Calculated properties

the gas-phase reaction Ru(mmp)2 → Ru(mmp) + mmp, mmp: 1-methoxy-2-methyl-2-propoxo by a collision-limit estimate on r²SCAN-D4//PBE0-D3(BJ) (remark: not checked against measurements) → log10 of an upper bound on the high-pressure rate constant in s⁻¹ (200 °C) -24.6, log10 of an upper bound on the high-pressure rate constant in s⁻¹ (300 °C) -16.5, log10 of an upper bound on the high-pressure rate constant in s⁻¹ (400 °C) -10.7
gas-phase reaction AlMe3 → AlMe2 + Me by a collision-limit estimate on r²SCAN-D4//PBE0-D3(BJ) (remark: not checked against measurements) → log10 of an upper bound on the high-pressure rate constant in s⁻¹ (200 °C) -17.3, log10 of an upper bound on the high-pressure rate constant in s⁻¹ (300 °C) -11.1, log10 of an upper bound on the high-pressure rate constant in s⁻¹ (400 °C) -6.8
gas-phase reaction Hf(NH2)(NMe2)3 → Hf(NH2)(NMe2)2 + NMe2 by a collision-limit estimate on CCSD(T)//PBE0-D3(BJ) (remark: not checked against measurements) → log10 of an upper bound on the high-pressure rate constant in s⁻¹ (200 °C) -23.9, log10 of an upper bound on the high-pressure rate constant in s⁻¹ (300 °C) -16.4, log10 of an upper bound on the high-pressure rate constant in s⁻¹ (400 °C) -11.1
gas-phase reaction TiPhCl3 → TiCl3 + Ph by a collision-limit estimate on PBE0-D3(BJ) (remark: not checked against measurements) → log10 of an upper bound on the high-pressure rate constant in s⁻¹ (200 °C) -8.7, log10 of an upper bound on the high-pressure rate constant in s⁻¹ (300 °C) -3.9, log10 of an upper bound on the high-pressure rate constant in s⁻¹ (400 °C) -0.5